* cobalt at the Σ5 [001](310) symmetrical tilt grain boundary in fcc copper, substitutional at Cu site, 4.95 solute atoms/nm²: PBEsol magnetic moment at the Co solute site 1.61 Bohr magnetons